Calculated properties

When an isolated sheet of Tl₃As₅O₉ in P31m (1L) is calculated with rev-vdW-DF2 (remark: doubtful), the ionization potential is 7.64 eV.
We ran HSE06@PBE on a sheet of BiSbS3 in R3m (2 layers) (remark: doubtful) and found that its ionization potential is 6.09 eV.
When a (110)-oriented slab of Ge₂N₂O (thickness ~9 Å, Sb replacing the outermost N atoms) is calculated with HSEsol, the ionization potential is 5.33 eV.
We ran DFT (PBEsol) on a Pb₃SeTe₂(10-10) slab in P-3m1 (film 7.8 angstroms in thickness) and found that its ionization potential is 4.69 eV.
When a c-boron nitride(110) slab (film 3.8 angstroms in thickness) is calculated with HSE06@PBE, the ionization potential is 7.18 eV.
We ran revPBE+D3(BJ) on the (10-10) surface of Cu2InGaO4 in P-3m1 (8.2 Å film) and found that its ionization potential is 4.77 eV.
When a ZrSiN₂F₂(010) slab in Fdd2 (film 9.8 angstroms in thickness) is calculated with DFT (PBEsol), the ionization potential is 6.16 eV.
When the (010) surface of HfZrO4 in P21/m (3.6 Å film) is calculated with DFT (PBE), the ionization potential is 6.20 eV.
When a cesium hexafluorogermanate(110) slab in Fm-3m (film 13.0 angstroms in thickness) is calculated with DFT (PBEsol), the ionization potential is 8.06 eV.
We ran DFT (PBE) on an Al₃BP₄(010) slab in Cm (film 9.3 angstroms in thickness) and found that its ionization potential is 5.48 eV.
When an isolated sheet of HAlO₂ in Cmc2₁ (3 ML) is calculated with PBE+D3(BJ), the ionization potential is 5.72 eV.
We ran rSCAN on a cubic magnesium germanide(111) slab (film 11.0 angstroms in thickness) and found that its ionization potential is 3.44 eV.